AgSn2Sb3 (space group Cc) / r2SCAN+rVV10 / number of 4d electrons per silver atom in filled states 9.8 / DOS-weighted average of E − EF over occupied Ag 4d states -4.88 eV / number of 5s electrons per tin atom in filled states 1.4 / DOS-weighted average of E − EF over occupied Sn 5s states -8.20 eV / number of 5p electrons per tin atom in filled states 2.4 / number of 5s electrons per antimony atom in filled states 1.7
Ir4SrGe6 (space group I-42m) / DFT-r2SCAN / number of 5d electrons per iridium atom in filled states 8.1 / DOS-weighted average of E − EF over occupied Ir 5d states -3.66 eV / number of 4s electrons per germanium atom in filled states 1.5 / DOS-weighted average of E − EF over occupied Ge 4s states -9.27 eV / number of 4p electrons per germanium atom in filled states 2.7 / DOS-weighted average of E − EF over occupied Ge 4p states -4.02 eV